Computed values

freestanding GaN thin film with (100) surfaces and 8 cation layers derived from the Fm-3m rocksalt structure, 2×2 cell, with 2 HF taken up on each face per 36 Å² cell
functional: PBEsol on r2SCAN+rVV10 geometries
remark: not checked against measurements; the film left that phase as it relaxed, and what it became depends on the search
surface excess energy per unit area relative to the parent crystal and gaseous HF at 0 K, averaged over both sides: -4.934 J m⁻²
E_rel (refs. bulk P63mc WZ and free HF, 0 K): 188.5 meV per cation
mean HF uptake energy per molecule, relative to the adsorbate-free film (negative if downhill): -6.640 eV

unsupported (111) nanosheet comprising 10 cationic layers of orthorhombic Pca21-HfO2, polar axis c, bare
functional: one-shot HSE06 on r2SCAN+rVV10 orbitals and geometries
remark: not checked against measurements; includes the effect of the field from its faces' net charge
slab energy in excess of the bulk crystal divided by the total area of both surfaces: 1.516 J m⁻²
relative energy ΔE referenced to monoclinic P21/c bulk: 284.4 meV per cation